Computed values

Within CHGNet 0.3.0 (machine-learned potential), HfMoO5 (#107) is found to have a lowest zone-center optical phonon frequency (negative if imaginary) of -144.0 cm^-1.

A sheet of H2CdO2 (+2% biaxial strain in its plane) was studied in HSE06@PBE, where its computed bandgap energy equals 3.9 eV.